DFT results

EAM (force field) gives CuCo3 [P4/mmm] a C44 of 95.53 GPa, a ν (Hill average) of 0.329, an aggregate compressional wave velocity VP of 5.215 km/s, a transverse sound velocity vt of the polycrystalline aggregate of 2.633 km/s and a ΘD (elastic) of 391.5 K.

PBEsol gives AlNiRuTi [P4mm] a ΔEf of -0.7 eV per atom.

PET-OMAD-S+D3(BJ) (machine-learned potential) gives Al2Ga3InP6 [Pmm2] a mean atomic volume of 20 A^3/atom.

HSE06 predicts that MnNbRb2F6 [Fm-3m] (remark: without LO-TO splitting) has a top zone-centre optical mode of 503 cm-1.